r2SCAN+rVV10 predicts that a substrate-free ZrO2 film 6 cation layers thick, cut parallel to the (101) plane of the tetragonal P42/nmc crystal (indexed on a 3.6 × 3.6 × 5.2 Å cell, 1×2 cell, bare, 2 Al for Zr and 1 O vacancy per 91 Å² cell, dopants in the outermost cation layer) (remark: not checked against measurements) has a mean doping-induced bond-vector change in cation layer 1 from the dopant-side face of 0.51 Å, a mean doping-induced bond-vector change in cation layer 2 from the dopant-side face of 0.17 Å, a mean doping-induced bond-vector change in cation layer 3 from the dopant-side face of 0.06 Å, a mean doping-induced bond-vector change in cation layer 4 from the dopant-side face of 0.02 Å, a mean doping-induced bond-vector change in cation layer 5 from the dopant-side face of 0.01 Å and a mean doping-induced bond-vector change in cation layer 6 from the dopant-side face of 0.01 Å.
r2SCAN+rVV10 predicts that a bilayer of GaSe-type GaInS2 (S-Ga-In-S from the bottom) on ZrS2 in AbC BaaB stacking (site letters run upward, cations lowercase and anions uppercase, layers constrained to equal in-plane lattice constants) (remark: not checked against measurements) has an energy relative to AbC AccA stacking of 10.60 meV per unit cell, an interlayer separation measured between the facing planes of atoms of 3.125 Å, an electrostatic potential difference (vacuum above minus vacuum below) of -439.5 mV, an interlayer shear mode frequency in the rigid-layer approximation of 14.6 cm-1, a rigid-layer LBM frequency of 32.2 cm-1 and an areal density of electrons transferred from the bottom to the top layer of 0.30 ×10¹² cm⁻².
PBEsol on HSE06 geometries predicts that an O vacancy with added 2 F (charge 0; 0.9 Å into the amorphous Al2O3 from the interface; nearest its centre are F at 0.9 Å, F at 1.3 Å and Al at 1.6 Å) in a stack of amorphous Al2O3 on β-Ga2O3(-201) (remark: atoms' shifts narrowly missed their lab check; one small model of the interface; the glass has partly ordered) has a defect-induced Al 2p core-level binding-energy shift without final-state effects, for an individual atom 1.6 Å from the defect centre of 0.33 eV, a defect-induced Al 2p core-level binding-energy shift without final-state effects, for an individual atom 2.4 Å from the defect centre of 0.48 eV, a defect-induced Al 2p core-level binding-energy shift without final-state effects, for an individual atom 2.5 Å from the defect centre of -0.22 eV, a defect-induced O 1s core-level binding-energy shift without final-state effects, for an individual atom 2.6 Å from the defect centre of 0.01 eV, a defect-induced O 1s XPS binding energy shift in the initial-state approximation for the one atom of the lower-valued of 2 types located 2.7 Å from the center of the defect of -0.40 eV and a defect-induced ΔEB(O 1s) (initial state, one atom 2.7 Å from the defect center, higher of 2 distinct values there) of -0.12 eV.
DFT (PBEsol) gives Y solute at the Σ13 (320)/[001] symmetrical tilt grain boundary of fcc Cu (A = 0.69 nm² per solute) (remark: only its sign in r2SCAN was checked against measurements) a change in ideal work of separation per segregant atom, Rice-Wang thermodynamic model, segregant at its most favourable site on either fracture surface (negative if embrittling) of -0.37 eV.
optB86b-vdW on r2SCAN geometries gives Na dissolved in rhodium monosilicide (RhSi) [Pnma] (rich limits from the elemental reference phases or the onset of spontaneous vacancy formation, neglecting secondary compound phases) (remark: not checked against measurements) an activation energy for interstitial diffusion at equilibrium under Rh-rich conditions, referenced to the most stable site of 3.65 eV and an activation energy for interstitial diffusion at equilibrium under Si-rich conditions, referenced to the most stable site of 3.45 eV.
r2SCAN on HSE06 geometries predicts that In on Hf's site next to Si on Hf's site in monoclinic HfO2 [P21/c] (charge 0, spin 1/2, about C1 symmetry, nucleus: Hf with 7 O at 2.03 to 2.25 Å, 2.22 Å from the atom with the most spin) (remark: a lower, rearranged state exists; the isotropic part lacks core polarization) has an A_iso(¹⁷⁷Hf) of -19.7 MHz and a ¹⁷⁷Hf anisotropic hyperfine parameter b (A∥ = a + 2b) of 0.63 MHz.
HSE06 on r2SCAN geometries predicts that an In atom (bonded to 6 O; 3.95 Å from the defect) at an O vacancy holding one H (charge +1; as H on metal; the missing O was bonded to 4 In; nearest metals In at 2.0 Å, In at 2.3 Å, In at 2.4 Å, In at 2.8 Å and In at 4.0 Å) in amorphous In2O3 (remark: such values missed their lab check, which had only other elements; a learned potential made the glass) has a ¹¹⁵In NMR quadrupolar coupling parameter C_Q of -162 MHz.
r2SCAN+rVV10//rev-vdW-DF2 gives adsorbed cyclo-CH2CH2CH2CH2CH2CH2 on the (100) surface of iridium (remark: the same calculation in rev-vdW-DF2 missed its lab check) an adsorption energy, with more negative values meaning stronger binding of -0.92 eV and a formation energy w.r.t. CH4(g) + H2(g) of 3.43 eV.
r2SCAN ΔSCF on r2SCAN+rVV10 geometries gives a Br atom (in Br3Ti; bonded to Ti; one of 2 alike) of the adsorbed product of the step O-H* + TiBr4 → O-TiBr3* + HBr on TiO2(001) (anatase, hydroxylated, terminal OH at 4.7 nm⁻²) (surface coverage 0.78 nm⁻²) (remark: not checked against measurements; the real surface's full reconstruction is left out; the product may have lower forms) a Br 3d5/2 core-level shift (CLS) from the line of Br bound to Ti in gas-phase TiBr4 of -2.06 eV, a Br 3d5/2 CLS in the initial-state approximation, relative to Br bonded to Ti in isolated TiBr4 molecules of -0.94 eV and a core-hole screening part of the Br 3d5/2 CLS relative to Br bonded to Ti in an isolated TiBr4 molecule of -1.12 eV.
RPBE ΔSCF on r2SCAN+rVV10 geometries predicts that a surface Co atom (bonded to 9 Co, and to C of the adsorbate; level with the adsorbate-free surface's top heavy atom; one of 3 alike) beside the adsorbed product of the step AlMe3 → AlMe2* + Me* on bare Co(0001) (coverage 1.19 per nm²) (remark: its lab check passed, but had no case like this; its calibration, in a metal, may not carry over; the product may have lower forms; about the mean of a spin-split line) has a Co 2p3/2 core-level binding energy relative to EF (calibrated against one experimental peak) of 778.14 eV.
LC-ωPBE-D3(BJ)/SMD//B3LYP-D4 with no outer waters predicts that the aqueous equilibrium [V(H2O)6]³⁺ + NH2OH ⇌ [V(NH2OH)(H2O)5]³⁺ + H2O (ligand, in any protonation state: hydroxylamine) (remark: the same calculation in ωB97M-V/SMD missed its lab check; the method's mean absolute error on like measurements is 10.4 log units) has a log₁₀ K_bind (25 °C) of 8.9.
optB88-vdW//rev-vdW-DF2 predicts that Hf(NH)Br3* → HfBr3* + NH* on Hf/N-terminated HfN(100) (remark: the same calculation in rev-vdW-DF2 missed its lab check; only an estimate, as no saddle converged) has a transition-state energy relative to the adsorbed reactant of 2.38 eV.
r2SCAN+rVV10//rev-vdW-DF2 predicts that the surface reaction CHNH2_ads → CNH2_ads + H_ads on single-crystal Pt(111) (remark: not checked against measurements) has a ΔrE for separately adsorbed species of -0.45 eV.
G0W0@ωB97X-D3(BJ)//ωB97X-D3(BJ) predicts that gaseous MoCl(NMe2) (name: chloro(dimethylamido)molybdenum) (remark: not checked against measurements) has an EB of occupied level 7 (numbered from the HOMO, degenerate levels grouped) of 10.8 eV, an EB of occupied level 8 (numbered from the HOMO, degenerate levels grouped) of 10.8 eV, an EB of occupied level 9 (numbered from the HOMO, degenerate levels grouped) of 11.0 eV, an EB of occupied level 10 (numbered from the HOMO, degenerate levels grouped) of 11.4 eV, an EB of occupied level 11 (numbered from the HOMO, degenerate levels grouped) of 11.5 eV and an EB of occupied level 12 (numbered from the HOMO, degenerate levels grouped) of 11.8 eV.
r2SCAN-D4/SMD//B3LYP-D4 predicts that the aqueous cleavage of the Si-O bond of Si(OH)2-O in the ring Si(OH)2O(SiH2O)3 (a cluster model of SiO2) by F⁻ with NH4⁺ (with 3 extra water molecules treated explicitly, 1 mol L⁻¹ preassembled etchant, via an associative pathway) (remark: this method missed its lab check) has a free energy of activation ΔG_act (25 °C, max. rise from reactants or any prior minimum) of 53.8 kJ/mol and a log10 of the Eyring rate constant per bond (s⁻¹) at 25 °C and 1 M preassociated etchant of 3.4.
HSE06+D3(BJ)//r2SCAN+rVV10 gives a single W adatom on single-layer WS2 with its in-plane lattice constant expanded by 1.5% in both directions (remark: the same calculation in r2SCAN+rVV10 missed its lab check on metal adatoms; the adatom is metastable, as it's lower once it enters or rearranges the surface) an E_ads (vs. isolated atom, negative = bound) of -1.630 eV.